Simulation summary

1. TiCr3C2N2 [C2/m]: r2SCAN meta-GGA calculated band gap 0.00 eV